Simulation summary

crystal  symmetry  system  method  result
Sc4InN5  Immm  -1.6% biaxial strain in the (010) plane  GGA-PBE  E(ε) − E(0) 8.141 meV per atom; mean in-plane stress (negative in compression) -6.833 GPa
OsSbS  #14  uniaxially strained by +4.5% along [100]  SevenNet-l3i5 (machine-learned potential)  average volume per atom 19.3 Å³/atom